Simulation summary

When the In–Mn complex (InGa–MnGa) in gallium nitride GaN (charge -1, spin 5/2, about Cs symmetry, nucleus: Mn with 4 N at 2.06 to 2.07 Å, part of the defect and with the most spin) is calculated with PBEsol on HSE06 geometries (remark: transition-metal guests' couplings missed their lab check; the orbital term is left out, and may be large), the A_iso(⁵⁵Mn) is -85.0 MHz and the uniaxial hyperfine parameter b of manganese-55 (defined by A∥ = a + 2b) is 0.40 MHz.